r2SCAN predicts that a Ga atom (bonded to 4 O; 3.95 Å from the defect) at interstitial H (charge +1; as a hydroxyl; nearest metals Zn at 2.4 Å, In at 2.6 Å, In at 2.9 Å, In at 3.1 Å and Ga at 3.2 Å) in amorphous InGaZnO4 of low density (5.24 g/cm³) (remark: not checked against measurements; a learned potential made the glass; without the cell's charged background, about 0.2 eV higher per unit of positive charge; with the core hole its sign may differ) has an initial-state Ga 1s core-level binding energy shift relative to the Ga average in the defect-free film of 0.15 eV and a Ga 1s BE shift (initial state only, same atom, defective minus pristine) of 0.07 eV.